Simulation summary

amorphous SiO2 with surface trimethylsilyloxy (2.1 nm⁻²) and OH (2.1 nm⁻²) species, band of the antisymmetric Si-O stretch of OH bonded to Si (mixed with the motion of the slab's own bonds; one mode per cell), computational cell 1.5 nm² in area by DFT-PBEsol (remark: not checked against measurements; one small patch, and a learned potential made the glass; rough, from few k-points) -> infrared intensity (per cell, summed over both in-plane directions) 14 km/mol
Si(110) slab with H atoms on the remaining surface sites, band of the Si-Cl stretch of Cl bonded to Si (mixed with the motion of the slab's own bonds; one mode per cell) at the reacting site before the step Cl* + H* → HCl(g) (at two bonded surface atoms (Si-Cl and Si-H)), computational cell 1.3 nm² in area by rev-vdW-DF2 (remark: not checked against measurements) -> infrared intensity (per cell, field normal to the surface) 12 km/mol